Simulation summary

Crystal	Space group	System	Theory	Remark	Result
PdSnSe3	P21/m	-	HSE06+D3(BJ)	-	near-Fermi-level density of states (DOS, window half-width ≈ 0.2 eV) 0.288 states/eV per atom
HfVF6	Fm-3m	neutral F vacancy, 32-atom cell	HSE06	-	calculated largest spacing between adjacent energy levels near the Fermi level 1.946 eV; calculated occupied-unoccupied gap 1.946 eV; total spin magnetic moment of the cell 13 μB; largest on-site spin moment 2.538 μB
Na2UI6	R-3	ultrathin sheet, 2L	rVV10	-	largest on-site spin moment 2.055 μB
HfZrSn2S8(1 0 0) surface	I-4m2	8.3 Å thick	LDA	-	E_vac − E_CBM 5.56 eV
SrCaPt8B2	P-31m	-	N12	-	near-Fermi-level density of states (DOS, window half-width ≈ 0.4 eV) 0.511 states/eV per atom
PtNi5Ga2	I4/mmm	neutral Ni vacancy (next to 4 Ga, 6 Ni and 2 Pt), 32-atom simulation cell, with respect to the elemental phases	r2SCAN	-	E_form 1.36 eV
MgCd3Zn2Se6	P3m1	neutral Zn antisite on the Cd site (site 1 of 3), 48-atom supercell	MN15	-	calculated largest spacing between adjacent energy levels near the Fermi level 2.963 eV; calculated occupied-unoccupied gap 2.963 eV
HoNi2Ge2	I4/mmm	-	PBEsol+SOC	not the ground state	near-Fermi-level density of states (DOS, window half-width ≈ 0.2 eV) 1.311 states/eV per atom; largest on-site spin moment 3.467 μB; largest absolute orbital contribution to an atom's magnetic moment 3.786 μB